When TiI4 adsorbed on hydroxylated monoclinic ZrO2(-111), with 4.5 bridging OH per nm² (coverage 0.75 per nm², intact) is calculated with r²SCAN+rVV10 (remark: a bond of the surface opens), the adsorbate net charge from Bader analysis is -0.16 e and the vacuum level shift ΔE_vac due to adsorption is 1.28 eV.